trigonal Nb₂SeTe₃ (space group P3m1)
functional: rev-vdW-DF2
lowest ω_opt(Γ) (< 0 if imaginary): 16.72 cm^-1

GaSe, sheet, +1.6% biaxial strain in its plane
functional: PBE+D4
ΔE vs. the undeformed cell: 3.930 meV per atom
mean in-plane 2D stress (positive = tensile): 1.365 N/m

TiWO5 (space group Pm), -1.2% uniaxial strain along [001]
functional: PET-MAD-S 1.6 (machine-learned potential)
ΔE vs. the undeformed cell: 0.609 meV per atom
longitudinal stress in uniaxial tension (+) or compression (−): -1.379 GPa

triclinic Mg₂B₂O₅ (space group P1̄)
functional: PBE
theoretical Eg: 5.11 eV